We ran r²SCAN+U on a random alloy of CaMo0.5Mn0.5O3 (Pnma) and found that its mean nearest neighbour distances (Mo–O) is 1.97 Å and its mean nearest neighbour distances (Mn–O) is 2.05 Å.
We ran r²SCAN on the random-alloy phase of AgRh0.267Ga0.733O2 (R-3m) and found that its mean nearest neighbour distances (Ga–O) is 2.00 Å and its mean nearest neighbour distances (Rh–O) is 2.04 Å.
We ran r²SCAN on the random-alloy phase of Cu2Mg0.5Mn0.5SiSe4 (Pmn21) and found that its mean nearest neighbour distances (Mg–Se) is 2.59 Å and its mean nearest neighbour distances (Mn–Se) is 2.55 Å.
We ran r²SCAN on the random-alloy phase of RuHf0.267Al0.733 (Pm-3m) and found that its mean nearest neighbour distances (Ru–Al) is 2.63 Å and its mean nearest neighbour distances (Ru–Hf) is 2.69 Å.
When the random-alloy phase of Cu0.767Ag0.233GaO2 (R-3m) is calculated with r²SCAN, the mean nearest neighbour distances (Ag–O) is 2.04 Å and the mean nearest neighbour distances (Cu–O) is 1.87 Å.
We ran r²SCAN on the random-alloy phase of Ba2Sn0.222Zr0.778O4 (I4/mmm) and found that its mean nearest neighbour distances (Sn–O) is 2.08 Å and its mean nearest neighbour distances (Zr–O) is 2.10 Å.
We ran r²SCAN on the random-alloy phase of Gd2Si0.375Ge0.625O5 (P21/c) and found that its mean nearest neighbour distances (Si–O) is 1.64 Å and its mean nearest neighbour distances (Ge–O) is 1.75 Å.
When the random-alloy phase of CaAl1.75V0.25O4 (Pnma) is calculated with r²SCAN+U, the mean nearest neighbour distances (V–O) is 2.02 Å and the mean nearest neighbour distances (Al–O) is 1.94 Å.
When the random-alloy phase of SrY1.75Gd0.25O4 (Pnma) is calculated with r²SCAN, the mean nearest neighbour distances (Gd–O) is 2.32 Å and the mean nearest neighbour distances (Y–O) is 2.29 Å.
We ran r²SCAN on the random-alloy phase of CuBSSe (I-42d) and found that its mean nearest neighbour distances (B–S) is 1.96 Å and its mean nearest neighbour distances (B–Se) is 2.08 Å.
We ran r²SCAN on the random-alloy phase of Ag0.25Cu0.75CrSe2 (R3m) and found that its mean nearest neighbour distances (Cu–Cr) is 2.80 Å, its mean nearest neighbour distances (Cu–Se) is 2.46 Å, its mean nearest neighbour distances (Ag–Cr) is 2.95 Å and its mean nearest neighbour distances (Ag–Se) is 2.62 Å.
We ran r²SCAN on a random alloy of GdAl0.625Sc0.375O3 (Pnma) and found that its mean nearest neighbour distances (Al–O) is 1.94 Å and its mean nearest neighbour distances (Sc–O) is 2.07 Å.
When a random alloy of Ca2Ge0.875Si0.125O4 (Pnma) is calculated with r²SCAN, the mean nearest neighbour distances (Ge–O) is 1.77 Å and the mean nearest neighbour distances (Si–O) is 1.65 Å.
When a random alloy of CuGaTe1.5Se0.5 (I-42d) is calculated with r²SCAN+rVV10, the mean nearest neighbour distances (Cu–Te) is 2.55 Å, the mean nearest neighbour distances (Cu–Se) is 2.42 Å, the mean nearest neighbour distances (Ga–Te) is 2.62 Å and the mean nearest neighbour distances (Ga–Se) is 2.47 Å.
When the random-alloy phase of Y0.5Gd0.5NbO4 (C2/c) is calculated with r²SCAN, the mean nearest neighbour distances (Gd–O) is 2.39 Å and the mean nearest neighbour distances (Y–O) is 2.37 Å.
When the random-alloy phase of CaCu3MnTi3O12 (Im-3) is calculated with r²SCAN+U, the mean nearest neighbour distances (Mn–O) is 1.91 Å and the mean nearest neighbour distances (Ti–O) is 1.96 Å.